First-principles data

- BaSrPtO3 (C2/m): MACE-MPA-0 (machine-learned potential) bulk modulus 90 GPa
- Sr2Bi2O2S3 (C2/m): MACE-MPA-0+D3(BJ) (machine-learned potential) bulk modulus 48 GPa
- Ga3Al2P2Sb3 (R3m): PET-MAD-S 1.6 (machine-learned potential) bulk modulus 59 GPa
- laitakarite (Bi4Se2S): rVV10 bulk modulus 39 GPa
- YCu2Pb intermetallic (Fm-3m, #225): DFT (LDA) bulk modulus 95 GPa
- Lu4Au3Li intermetallic (P4/mmm, #123): DFT-PBEsol bulk modulus 73 GPa
- ScInLi2Se3S (P1, #1): DFT-PBEsol bulk modulus 34 GPa
- CaB2ZrS3O3 (P1, #1): DFT-HSE06 bulk modulus 59 GPa